DFT results

Calculations on a pair made of a Mn interstitial and a substitutional B impurity in diamond cubic Si (q = 0, S = 2, approx. Cs point group) with HSE06 yield a net spin magnetization summed over all B sites of 0.04 electrons, a net spin magnetization summed over all Mn sites of 3.75 electrons and a net spin magnetization summed over all Si sites of 0.21 electrons. With HSE06, we obtain for a vacant B site in zinc-blende BN (q = -1, S = 1, approx. Cs point group) a net spin magnetization summed over all B sites of -0.03 electrons and a net spin magnetization summed over all N sites of 2.04 electrons. With HSE06, we obtain for B incorporated on the Ga sublattice in hexagonal GaN (spin-1/2 defect with charge +1 in a roughly C_3v configuration) a net spin magnetization summed over all B sites of 0.00 electrons, a net spin magnetization summed over all Ga sites of -0.01 electrons and a net spin magnetization summed over all N sites of 1.01 electrons. With r²SCAN on HSE06 geometries, we obtain for a pair made of a vacant N site and B incorporated on the Si sublattice in β-Si3N4 (No. 176) (q = +1, S = 1/2, 3-fold coordinated N site with a mean Si–N distance of 1.73 Å, approximate Cs symmetry) (remark: this charge is never the stable one) a net spin magnetization summed over all B sites of 0.01 electrons, a net spin magnetization summed over all N sites of 0.34 electrons and a net spin magnetization summed over all Si sites of 0.64 electrons. Calculations on B incorporated on the Si sublattice in quartz (SiO2) (No. 154) (spin-1/2 center with charge 0 and roughly C1 symmetry) with PBEsol on HSE06 geometries yield a net spin magnetization summed over all B sites of 0.00 electrons, a net spin magnetization summed over all O sites of 1.01 electrons and a net spin magnetization summed over all Si sites of 0.00 electrons. With r²SCAN on HSE06 geometries, we obtain for a pair made of O incorporated on the C sublattice and B incorporated on the C sublattice in 4H-SiC (No. 186) (4H phase, S = 1/2 center at the C h site and C k site, net charge 0 e, local symmetry close to Cs) a net spin magnetization summed over all B sites of 0.00 electrons, a net spin magnetization summed over all C sites of 0.19 electrons, a net spin magnetization summed over all O sites of 0.11 electrons and a net spin magnetization summed over all Si sites of 0.70 electrons.